Simulation summary

N1 Sc2 Sn2 Ti2 in I4/mmm, (001) facet, slab thickness = 7.4 Å | GGA-PBEsol | surface energy: 0.77 J/m2
Cd3Hg2Se5 in R3m, (11-20) surface, 4.3 Å film | AM05 (remark: doubtful: it includes the strain energy of another functional's geometry) | surface energy: 0.26 J/m2